Simulation summary

BiSbS4 (P1), P1 order with 50% unlike pairs | r2SCAN+D3(BJ) | volume 23.9 Å³/atom